First-principles data

Within PBEsol, H6 K1 Rh1 Sr1 (space group F-43m) (under biaxial strain of +1% in the (110) plane) is found to have a volume of 13 Å³/atom.